Simulation summary

RbTlI2 [R-3m, no. 166], lead atom occupying a thallium lattice site (Pb_{Tl}), 1 in 7 | r²SCAN+rVV10 | total spin moment per cell: 1 μB | largest atomic spin magnetic moment: 0.478 μB
SrCa2O3 [P-3m1, no. 164] | MACE-MPA-0 (machine-learned potential) | volume: 15.2 Å3/atom
(100)-oriented VCo2NiSi5 surface [Imm2, no. 44], 7.5 Å film | v2-sregTM | theoretical E_gap: 0.00 eV
Mn2NiO8 [P-3], sheet, 3 layers | MS-B86bl | ionization potential (IP): 7.71 eV